Simulation summary

We ran r2SCAN molecular dynamics on the recoil ejection of OSiCl3 from the surface of α-quartz SiO2(0001) with 9.7 geminal silanols per nm² and 9.7 per nm² of OH replaced by chlorine (kick along the outward normal to the group OSiCl3 as a whole, which has 1 O-Si bond to the surface and whose O lies 2.95 Å below the highest atom, 1.44 nm² cell at 0 K) (remark: not checked against measurements) and found that its outward kinetic energy left to the OSiCl3 once it has escaped (estimated after a recoil of 21.11 eV) is 3.66 eV, its outward kinetic energy left to the OCl3Si once it has escaped (estimated after a recoil of 22.3 eV) is 6.34 eV, its outward kinetic energy left to the OSiCl3 once it has escaped (estimated after a recoil of 24.88 eV) is 10.46 eV and its outward kinetic energy left to the OSiCl3 once it has escaped (estimated after a recoil of 30.97 eV) is 18.92 eV.